Simulation summary

Compound	Theory	Remark	Energy of the substitutional Co above the most stable state of Co there [eV]	Energy of the pair of substitutional Co and a vacancy on Cu sites above the most stable state of Co there [eV]
Co diffusion in Cu (bulk)	rev-vdW-DF2	the same calculation in r2SCAN missed its lab check	0.00	1.11